Computed values

[r2SCAN] K₅Cd₃F₁₂ in P-62m: formation energy = -2.62 eV per atom